Simulation summary

At the r2SCAN+rVV10 level, a Pd(100)/SrSnO$_{3}$(010) junction shows a smallest cross-interface atomic separation of 2.11 Å and an interfacial dipole shift of 0.171 eV.
At the r2SCAN+rVV10 level, Ibam Ti6Ge5(010) on C2/m As2Te3(100) shows a smallest cross-interface atomic separation of 2.39 Å and an interfacial dipole shift of -0.901 eV.
According to r2SCAN+rVV10, a Ta(110)/MgWO$_{4}$(010) junction has a smallest cross-interface atomic separation of 2.15 Å and an interfacial dipole shift of 1.35 eV.
At the r2SCAN+rVV10 level, Fm-3m VN(100) on R-3m RbHoS2(0001) shows a smallest cross-interface atomic separation of 3.12 Å and an interfacial dipole shift of 1.93 eV.
At the r2SCAN+rVV10 level, P-3m1 Ta2C(01-11) on C2/m Y2Si2O7(110) shows a smallest cross-interface atomic separation of 2.14 Å and an interfacial dipole shift of 1.50 eV.
According to r2SCAN+rVV10, a Ta$_{2}$Ni(110)/t-ZrO$_{2}$(001) junction has a smallest cross-interface atomic separation of 2.04 Å and an interfacial dipole shift of -0.294 eV.
At the r2SCAN+rVV10 level, a SrPd$_{2}$(100)/AgIn$_{5}$Se$_{8}$(001) junction shows a smallest cross-interface atomic separation of 2.48 Å and an interfacial dipole shift of -2.43 eV.
At the r2SCAN+rVV10 level, a TiN(100)/InGaSb$_{2}$(001) [zincblende (100)] junction shows a smallest cross-interface atomic separation of 2.43 Å and an interfacial dipole shift of -1.22 eV.